First-principles data

Na$_{2}$YBiTe$_{4}$ (P2/m, no. 10) by r²SCAN → lattice parameter a 7.749 Å, unit cell dimension b 4.455 Å, unit-cell parameter c 7.950 Å, mass density 5.463 g/cm^3, average nearest-neighbor distance ⟨d$_{NN}$⟩ 3.149 Å, cell angle beta (conventional cell) 108.9 °
Pd$_{2}$GeSb (Pmc2$_{1}$, no. 26), at the lattice parameters of Rh$_{2}$GeSb by SOGGA11 → average DOS within approximately ±0.2 eV of the Fermi level 0.456 states/eV per atom
Zr$_{2}$CdC (P6$_{3}$/mmc, no. 194) by r²SCAN → cell volume per atom 18.4 Å3/atom
NiAuSn (I4/mmm, no. 139), -0.75% [100] uniaxial strain by rev-vdW-DF2 → average DOS within approximately ±0.2 eV of the Fermi level 0.660 states/eV per atom
VPtSi (Pnma) by PBEsol (remark: not the ground state) → theoretical energy gap 0.00 eV
NbCoNiAl (F-43m), at 4.5 GPa by HSE06 (remark: doubtful) → softest optical mode frequency at q = 0 (negative if unstable) 203.7 cm^-1
CaMg$_{2}$Pt$_{2}$ (I4/mmm, no. 139), at the lattice parameters of CaMg$_{2}$Au$_{2}$ by vdW-DF2 → average DOS within approximately ±0.2 eV of the Fermi level 0.372 states/eV per atom
ZnPtAl$_{5}$ (P4/mmm, no. 123) by r²SCAN → cell volume per atom 16.6 Å3/atom
MgZnSe$_{2}$ (R$\bar{3}$m, no. 166) by PBEsol (remark: doubtful) → static dielectric constant κ 36.0
Mo$_{3}$WO$_{12}$ (Cm, no. 8), P = 4 GPa by DD-r2SCANH → theoretical smallest valence-to-conduction band gap at the same k-point 2.808 eV
VAl$_{2}$W$_{3}$ (P4/mmm, no. 123) by AM05 → theoretical energy gap 0.00 eV
Na3BiS4 (I-42m), on the lattice of Ag3BiS4 by HSE06 → theoretical smallest valence-to-conduction band gap at the same k-point 2.568 eV